{"compound": "amorphous SiO2 with 4.1 OH per nm²", "system": "reaction C6H4N3* + H* → benzotriazole at a full inhibitor layer of benzotriazole (bound by benzotriazole + OH* → C6H4N3* + H2O; 2.1 per nm²), 1.45 nm² cell", "method": "transition-state theory on r2SCAN+rVV10", "remark": "this method missed its lab check on layers' densities and losses; one patch of a glass that a learned potential made; the saddle covers only part of the step; the slab has a lower form", "activation energy of the forward reaction from the local Arrhenius slope at 250 °C [eV]": 1.72, "forward log10 A (A in s⁻¹, 250 °C)": 12.8, "log10 k_fwd (k_fwd in s⁻¹) at 250 °C": -3.8}
{"compound": "OH-terminated amorphous Al2O3 (7.2 OH nm⁻²)", "system": "reaction CH3S* + H* → MeSH at a full inhibitor layer of methanethiol (bound by MeSH + OH* → CH3S* + H2O; 4.5 per nm²), 1.11 nm² cell", "method": "transition-state theory on HSE06-D3(BJ)//r2SCAN+rVV10", "remark": "r2SCAN+rVV10 missed its lab check on layers' densities and losses; an unconfirmed saddle; one patch of a glass that a learned potential made; the slab has a lower form; with estimated vibrations", "activation energy of the forward reaction from the local Arrhenius slope at 250 °C [eV]": 1.02, "log10 k_fwd (k_fwd in s⁻¹) at 250 °C": 3.7, "common logarithm of the rate coefficient for the reverse process (per second) at 250 °C": 10.6}